Calculated properties

Calculations on monoclinic Zn$_{2}$SrK$_{2}$O$_{4}$ in C2/m with r²SCAN yield a shear modulus of 28 GPa and a Young's modulus of 73 GPa. With r²SCAN, we obtain for orthorhombic SnAg$_{3}$Sr$_{2}$ in Pmc2$_{1}$ a shear modulus of 19 GPa and a Young's modulus of 49 GPa. Calculations on rhombohedral Tl$_{6}$Hg in R$\bar{3}$ with r2SCAN+rVV10 yield a shear modulus of 3 GPa and a Young's modulus of 10 GPa. Calculations on MgSiO$_{3}$ post-perovskite in Cmcm with r²SCAN yield a shear modulus of 130 GPa and a Young's modulus of 326 GPa. In the lab, MgSiO3 (enstatite, orthorhombic pyroxene) shows a shear modulus of 75.7 GPa (298 K, isotropic average). In the lab, MgSiO3 (phase not stated) shows a Young's modulus of 90 GPa (ceramic). Calculations on Pb27Ti2WO33 in P1 with r2SCAN+rVV10 yield a shear modulus of 21 GPa and a Young's modulus of 55 GPa. With r2SCAN+rVV10, we obtain for cubic InEu$_{3}$O in Pm$\bar{3}$m a shear modulus of 26 GPa and a Young's modulus of 68 GPa. With r²SCAN, we obtain for cubic InTi$_{3}$N in Pm$\bar{3}$m a shear modulus of 68 GPa and a Young's modulus of 177 GPa. Calculations on rhombohedral Cr$_{4}$V$_{3}$ in R3m with GGA-PBEsol yield a shear modulus of 86 GPa and a Young's modulus of 230 GPa. Calculations on monoclinic Al$_{18}$CdCo$_{8}$Mn$_{9}$ in C2/m with r²SCAN yield a shear modulus of 76 GPa and a Young's modulus of 183 GPa. With r2SCAN+rVV10, we obtain for TiMoB2 in Amm2 a shear modulus of 229 GPa and a Young's modulus of 541 GPa. With r²SCAN, we obtain for tetragonal Ni$_{2}$CaGe$_{2}$ in I4/mmm a shear modulus of 45 GPa and a Young's modulus of 117 GPa. With r2SCAN+rVV10, we obtain for tetragonal ThNBr in P4/nmm a shear modulus of 40 GPa and a Young's modulus of 98 GPa. With r2SCAN+rVV10, we obtain for ZnPbBiSb in R3m a shear modulus of 15 GPa and a Young's modulus of 39 GPa. Calculations on tetragonal Al$_{6}$MoHf in P4/mmm with r²SCAN yield a shear modulus of 98 GPa and a Young's modulus of 236 GPa. Calculations on orthorhombic Cu$_{2}$PrSi in Cmcm with r²SCAN yield a shear modulus of 38 GPa and a Young's modulus of 100 GPa. With r²SCAN, we obtain for monoclinic Zr$_{5}$ScN$_{6}$ in C2/m a shear modulus of 163 GPa and a Young's modulus of 404 GPa.